Simulation summary

SiH/NiSi(010) adlayer (Ni/Si-terminated substrate, axes b < a < c), simulation cell of 1.16 nm² in the surface plane
functional: rev-vdW-DF2
remark: lies above a mixture of thinner and denser layers in rev-vdW-DF2
work function of the adsorbate-covered surface at 3.5 per nm²: 4.67 eV
Bader net charge per adsorbed species (mean) at 3.5/nm²: 0.12 e
work function of the adsorbate-covered surface at 8.7 per nm²: 4.58 eV
Bader net charge per adsorbed species (mean) at 8.7/nm²: 0.16 e
work function of the adsorbate-covered surface at 10.4 per nm²: 4.57 eV
Bader net charge per adsorbed species (mean) at 10.4/nm²: 0.14 e

ZnF2 (110) surface, ligand transfer F* + SiHCl(CH3)2 → Cl* + SiHF(CH3)2, which hands Cl to a top Zn atom (originally bonded to 5 F), lateral cell area of 1.65 nm²
functional: r2SCAN+rVV10
remark: not checked against measurements
pre-reaction adsorption energy, negative for a bound state: -1.16 eV
net reaction energy including product desorption, relative to the separated reactants: -0.50 eV
reaction energy to the adsorbed products, referenced to the separated reactants, excluding desorption: -1.15 eV
desorption energy of the volatile product: 0.65 eV
reaction energy from the separated reactants to the separated products, in the surface's lowest form found: -0.65 eV